Calculated properties

Formula, Symmetry, System, Method, Remark, Result
"H2 on hydroxyl-covered wurtzite ZnO(0001), bridging OH density 5.6 nm⁻²", -, "molecular adsorbate, areal density 0.92 nm⁻²", rev-vdW-DF2//r2SCAN+rVV10, not checked against measurements; the slab has an unscreened polarization field, adsorption energy (negative if bound) -0.06 eV
interstitial H in a non-crystalline In-Ga-Zn mixed oxide (In:Ga:Zn = 10:1:1 by moles of metal), -, "sample #4, 177 atoms", HISS + transition-state theory with r2SCAN prefactors, "a learned potential made the glass; the activation energy is too high, to judge by measurements", "activation energy of the defect's diffusivity (charge +1, 100 to 400 °C) 1.54 eV; log10 of the diffusivity's Arrhenius prefactor in cm²/s (charge +1, 100 to 400 °C) -2.3"
"Mo (110), bare", -, "reaction [C4H10N]* + MoO2Cl2 → Cl* + [C4H10N]MoO2Cl* at a full inhibitor layer of butylamine (bound by BuNH2 → C4H10N* + ½ H2; 5.9 per nm²), in-plane cell area 1.54 nm²", optB88-vdW//r2SCAN+rVV10, not checked against measurements; the top may be a constrained point on the way into the layer, transition-state energy (relative to the separated reactants) 1.91 eV
aqueous [TiF2(H2O)4]²⁺, -, "octahedral, singlet", B3LYP-D4/C-PCM with 12 explicit outer waters, -, mean bond length from Ti to F 1.793 Å; mean bond length from Ti to water 2.026 Å; number of hydrogen bonds donated to the outer waters 8; number of hydrogen bonds accepted from the outer waters 1
NiSi, Pnma, "Co migration by the interstitial mechanism, axes b < a < c", RPBE on r2SCAN geometries, not checked against measurements, "migration barrier (within the (100) plane) 2.24 eV; migration barrier (in all three dimensions) 2.48 eV; solution energy at the highest saddle (against bulk Co) 2.73 eV; energy of the true interstitial above the lowest form, where it takes a host atom's site 0.29 eV; migration barrier as a true interstitial, never resting on a host atom's site 2.32 eV"
amorphous 2:1:2 indium-gallium-zinc oxide, -, "In atom (bonded to 5 O; 3.20 Å from the defect) at an O vacancy holding two H (charge +2; as one H on metal and a hydroxyl; the missing O was bonded to 1 In, 1 Ga and 2 Zn; nearest metals Zn at 1.8 Å, Zn at 2.0 Å, Ga at 2.2 Å, In at 2.9 Å and Zn at 3.3 Å)", HSE06 on r2SCAN geometries, "such values missed their lab check, which had only other elements; a learned potential made the glass", quadrupole coupling C_Q of ¹¹⁵In 184 MHz
dissociative electron attachment to gas-phase IrS2 yielding S⁻ and IrS, -, -, CCSD(T)//ωB97X-D3(BJ), not checked against measurements; some of this molecule's thresholds have a large triples correction, thermochemical threshold energy at 0 K 2.06 eV
bare (111)-oriented aluminum surface, -, "surface Al atom (bonded to 6 Al, and to N of the adsorbate; 0.6 Å above the adsorbate-free surface's top heavy atom) beside the adsorbed product of the step SiMe3(NMe2) → SiMe3* + NMe2*, surface coverage 0.91 nm⁻²", RPBE ΔSCF on r2SCAN+rVV10 geometries, "its lab check passed, but had no case like this; the product may have lower forms", "core-level Al 2p3/2 binding energy (from the Fermi level, calibrated to one measured line) 72.78 eV; core-level Al 2p3/2 binding-energy shift (relative to the substrate's own line) 0.14 eV"
"layer-ordered wurtzite AlN with Sc on 50% of cation sites, all in every second (0001) cation layer", -, "fully relaxed Al24Sc24N48 supercell, single-domain", DFT-LDA, functionals disagree widely, "piezoelectric constant d33 40.6 pm/V; piezoelectric constant d33,f of a clamped film (along c) 14.29 pm/V"
CCCHO* dissociation to CCCO* + H* at the (211) surface of rhodium, -, -, harmonic transition-state theory on r2SCAN+rVV10//rev-vdW-DF2, the same calculation in rev-vdW-DF2 missed its lab check on barriers; the slab's lower magnetic state isn't used, "log10 of the forward rate constant in s⁻¹ (200 °C) 9.4; log10 of the forward rate constant in s⁻¹ (300 °C) 10.1; log10 of the forward rate constant in s⁻¹ (400 °C) 10.6; log10 of the backward rate constant in s⁻¹ (300 °C, per site at unit coverages) 4.8"
gas-phase reaction Y(SMe)3 → Y(SMe)2 + SMe, -, -, r2SCAN-D4//PBE0-D3(BJ), not checked against measurements, bond dissociation enthalpy at 298 K 366.7 kJ/mol
amorphous In-Ga-Zn oxide (In:Ga:Zn = 2:1:3), -, "Zn atom (neighbours O at 1.85, 1.93 and 1.99 Å; nearest metal Zn at 2.96 Å; 1.96 Å from the defect) at an O vacancy (charge +1; the missing O was bonded to 1 Ga and 2 Zn; nearest metals Ga at 1.7 Å, Zn at 2.0 Å, Zn at 2.1 Å, Zn at 3.0 Å and Ga at 3.5 Å)", LAK on r2SCAN geometries, a learned potential made the glass; this form is never the stable one in HSE06, net s spin on the atom (in its PAW sphere) 0.007 electrons; net p spin on the atom (in its PAW sphere) 0.015 electrons; net d spin on the atom (in its PAW sphere) 0.010 electrons
hydroxylated monoclinic ZrO2(-111) with 4.5 bridging OH/nm², -, "reaction O-H* + SiH2(NEt2)2 → O-SiH2(NEt2)* + HNEt2 (first ligand exchange), in-plane supercell area 1.33 nm²", transition-state theory on rev-vdW-DF2//r2SCAN+rVV10, r2SCAN+rVV10 missed its lab check on barriers; a higher saddle may lie on the way; the products lie above the transition state, "log10 of the rate constant of crossing the barrier in s⁻¹ (from the adsorbed state, 100 °C) 9.7; log10 of the rate constant of crossing the barrier in s⁻¹ (from the adsorbed state, 200 °C) 10.3; log10 of the rate constant of crossing the barrier in s⁻¹ (from the adsorbed state, 300 °C) 10.8; log10 of the rate constant of crossing the barrier in s⁻¹ (from the adsorbed state, 400 °C) 11.1"
silicon (Si), -, "Fe on a lattice site, charge 0, spin 2, about Cs symmetry, nucleus: Si with 4 Si at 2.34 to 2.36 Å, 3.87 Å from the atom with the most spin, mean of 2 alike", HSE, -, net spin on the atom (in its Voronoi cell) 0.025 electrons; net s spin on the atom (in its PAW sphere) 0.002 electrons; net p spin on the atom (in its PAW sphere) 0.006 electrons; net d spin on the atom (in its PAW sphere) 0.002 electrons
an isolated pair of neutral Co and Nb atoms, -, "lowest electronic state found, positive if the Nb end is positive", scalar-relativistic r2SCAN, -, dipole moment (2 Å apart) 1.57 D
GaN(0001) with 0.75 ML OH + 0.25 ML H2O on the surface Ga atoms, -, "(dimethylamino)trimethylsilane adsorbed, in-plane cell area 1.05 nm²", transition-state theory on HSE06-D3(BJ)//r2SCAN+rVV10, not checked against measurements; the polar slab has an unscreened field; the slab has a lower form, Arrhenius activation energy of molecular desorption (250 °C) 0.56 eV; log10 of the rate constant of molecular desorption in s⁻¹ (150 °C) 11.1; log10 of the rate constant of molecular desorption in s⁻¹ (250 °C) 12.4